Calculated properties

With DD-r2SCAN, we obtain for the Hᵢ–O_C complex in 4H-silicon carbide (C site with quasi-cubic stacking, spin magnetic moments of 1 μB in the 0 charge state and 0 μB in the -1 charge state, with the 0 state in a metastable atomic configuration) (remark: such values missed their lab check) a relaxation energy in charge state 0, from the equilibrium geometry of charge state -1 of 1.58 eV.
Calculations on Os on Ti's site in rutile TiO2 [P42/mnm] (net spin 2 μB at charge +2 and 3 μB at charge +1) with DD-r2SCAN (remark: depends on the cell's size; such values missed their lab check) yield a relaxation energy in charge state +2, from the equilibrium geometry of charge state +1 of 0.76 eV, a mean number of phonons emitted (Huang–Rhys factor) on relaxing in charge state +2 from the charge +1 geometry of 14, an effective mode energy in charge state +2, one-dimensional +2/+1 configuration coordinate of 45 meV, a relaxation energy in charge state +1, from the equilibrium geometry of charge state +2 of 0.84 eV, a mean number of phonons emitted (Huang–Rhys factor) on relaxing in charge state +1 from the charge +2 geometry of 16 and an effective mode energy in charge state +1, one-dimensional +2/+1 configuration coordinate of 46 meV.
Calculations on the point defect Ni_Y in cubic yttria [Ia3̄] (Y site, CN = 6 (O), d_avg = 2.28 Å, M = 2 μB (q = -1), 1 μB (q = -2), metastable at q = -2) with DFT-r2SCAN (remark: from an extrapolated curve; such values missed their lab check) yield a relaxation energy in charge state -2, from the equilibrium geometry of charge state -1 of 1.60 eV.
Calculations on the Fᵢ–Si_Ga complex in IGZO [P2/m] (ordered cations, spin moment of 1 μB in the +1 charge state and 0 μB in the 0 charge state, with the 0 state in a metastable geometry) with DFT-r2SCAN (remark: the same atoms are lower as another defect; one charge would lose its carrier to a band; such values missed their lab check) yield a relaxation energy in charge state 0, from the equilibrium geometry of charge state +1 of 1.41 eV.
Calculations on the point defect Pd_Ga in zinc-blende gallium arsenide (net spin moment: 2 μB for charge +1, 3 μB for charge 0) with DFT-HSE06 (remark: the spin is unsure; such values missed their lab check) yield a relaxation energy in charge state +1, from the equilibrium geometry of charge state 0 of 0.07 eV, a mean number of phonons emitted (Huang–Rhys factor) on relaxing in charge state +1 from the charge 0 geometry of 4.9, an effective mode energy in charge state +1, one-dimensional +1/0 configuration coordinate of 12 meV, a relaxation energy in charge state 0, from the equilibrium geometry of charge state +1 of 0.08 eV, a mean number of phonons emitted (Huang–Rhys factor) on relaxing in charge state 0 from the charge +1 geometry of 5.5 and an effective mode energy in charge state 0, one-dimensional +1/0 configuration coordinate of 14 meV.
Calculations on the point defect Rh_Al in Ga₇AlAs₈ [F4̄3m] (alloy with an ordered atomic arrangement) with DD-RSH-CAM (remark: a lower state may be missing; a charge may not be stable; unreliable, as a larger cell changes the relaxation energy greatly) yield an E_rel (e⁻ capture at q = +1) of 0.19 eV and an avg. phonon energy (e⁻ capture at q = +1) of 19 meV.
Calculations on the point defect As_O in α-aluminum oxide (net spin moment: 1 μB for charge 0, 0 μB for charge -1) with DFT-HSE06 (remark: such values missed their lab check) yield a relaxation energy in charge state 0, from the equilibrium geometry of charge state -1 of 1.16 eV, a mean number of phonons emitted (Huang–Rhys factor) on relaxing in charge state 0 from the charge -1 geometry of 16, an effective mode energy in charge state 0, one-dimensional 0/-1 configuration coordinate of 62 meV, a relaxation energy in charge state -1, from the equilibrium geometry of charge state 0 of 1.18 eV, a mean number of phonons emitted (Huang–Rhys factor) on relaxing in charge state -1 from the charge 0 geometry of 16 and an effective mode energy in charge state -1, one-dimensional 0/-1 configuration coordinate of 64 meV.
Calculations on the point defect Pd_In in zinc-blende indium phosphide (net spin moment: 2 μB for charge +1, 3 μB for charge 0) with DFT-r2SCAN (remark: the same atoms are lower as another defect; the spin is unsure; such values missed their lab check) yield a relaxation energy in charge state +1, from the equilibrium geometry of charge state 0 of 0.07 eV, a mean number of phonons emitted (Huang–Rhys factor) on relaxing in charge state +1 from the charge 0 geometry of 4.0, an effective mode energy in charge state +1, one-dimensional +1/0 configuration coordinate of 12 meV, a relaxation energy in charge state 0, from the equilibrium geometry of charge state +1 of 0.08 eV, a mean number of phonons emitted (Huang–Rhys factor) on relaxing in charge state 0 from the charge +1 geometry of 4.5 and an effective mode energy in charge state 0, one-dimensional +1/0 configuration coordinate of 14 meV.